crystal & theory & remark & Gibbs free energy change on adsorption (harmonic) at 200 °C and 10 Pa [eV] & Gibbs free energy change on adsorption (harmonic) at 300 °C and 10 Pa [eV] & Gibbs free energy change on adsorption (harmonic) at 400 °C and 10 Pa [eV] \\
\hline
AlCl3 adsorbed on Cu(111) & optB88-vdW//rev-vdW-DF2 & the same calculation in rev-vdW-DF2 missed its lab check on binding energies & -0.15 & 0.08 & 0.31 \\